First-principles data

compound  space group  system  method  remark  electron band mass [m₀]
cubic Al4P3N  P-43m  -  DFT-LDA  -  0.23
orthorhombic Cd4ZnTe5  Imm2  -  PBE+D3  -  0.06
triclinic WMoTeSe3  P1  under uniaxial strain of +1% in the [001] direction  GLLB-SC  -  0.69
tetragonal germanium(IV) oxide  -  under 4.5 GPa pressure  DFT (PBE)  -  0.22
trigonal Be2Zn2S3Se  P3m1  -  SCAN  -  0.39
orthorhombic Sn9Ge3O16  C222  -  DFT (PBEsol)  doubtful  0.45
monoclinic InGaN2  Cm  +1.6% uniaxial deformation along [100], cell otherwise fixed  DFT (PBE)  doubtful: the gap is so narrow that the bands may be inverted  0.04
monoclinic W2Mo2S7Se  Pm  under uniaxial strain of -3% in the [010] direction  WC  doubtful  0.57
ZrTi3O8  Cm  -  vdW-DF-C09  -  0.64
rhombohedral Li2TiMoO6  R3  -  AM05  doubtful  2.57
monoclinic Si8CGe7  C2  (001) biaxial strain, ε = +0.75%  DFT (PBEsol)  doubtful: the gap is so narrow that the bands may be inverted  0.28
monoclinic Sc2InGaO6  Cm  under uniaxial strain of -0.75% in the [010] direction  DFT (PBE)  -  0.46